As lattice diffusion in face-centred cubic Cu was studied in RPBE (remark: the same calculation in r2SCAN missed its lab check), where its vacancy-mediated migration barrier of substitutional As on Cu sites, as an As–vacancy pair equals 0.68 eV.